Compound & Space group & System & Method & Theoretical VBM–CBM gap [eV] \\
\hline
NaCuSe & Cmme, orthorhombic & - & LDA & 1.57 \\
Mg$_{2}$RuPdZn & Imm2, orthorhombic & - & GGA-PBEsol & 0.00 \\
Co2AlSi & Fm-3m & spins ferromagnetic & HSEsol & 0.00 \\
Cs$_{4}$K$_{2}$SbP & P$\bar{6}$m2, hexagonal & -1% uniaxial deformation along [0001] & HSE06 & 0.70 \\
Zn$_{5}$Al$_{2}$ & I4/mmm, tetragonal & 2.5 GPa & GGA-PBEsol & 0.00 \\
CdCu4S5 & I-4 & on the lattice of MnCu4S5 & HSE06 & 0.00 \\
Pb2Se3 & C2/c & - & HSE06 & 0.87 \\
PNO2F6 & C2/m & - & HSE06+D3 & 5.74 \\
C$_{4}$H$_{5}$N$_{3}$O$_{2}$ & P1, triclinic & ε = +2% along [010], all other strain components zero & HSE06+D3 & 3.41 \\
C$_{5}$H$_{5}$FIN & P2$_{1}$/m, monoclinic & 3 GPa & rVV10 & 1.71 \\
Mg$_{2}$CdHg$_{2}$Te$_{5}$ & C222$_{1}$, orthorhombic & - & optB88-vdW & 0.53 \\
AgAlHBr$_{3}$ & P1, triclinic & - & HSE06 & 5.18 \\
CdZn$_{6}$Se$_{7}$ & R3m, rhombohedral & (0001)-plane biaxial strain: +0.75% & DD-RSH-CAM & 2.21 \\
C$_{6}$H$_{4}$Br$_{2}$O$_{2}$S & Pc, monoclinic & (001)-plane biaxial strain: +2% & r²SCAN+D3(BJ) & 3.21 \\
TiIrO$_{4}$ & I4$_{1}$md, tetragonal & - & GGA-PBEsol & 0.00 \\
GeV$_{5}$C$_{5}$Sn & Pmm2, orthorhombic & - & r²SCAN & 0.00 \\